Computed values

[PBE] ZrSiC2 (No. 8), at 3 GPa: volume = 12.1 Å³ per atom
[PBEsol] Nb4TaP5 (No. 187), +2% (0001) biaxial strain: volume = 15.9 Å³ per atom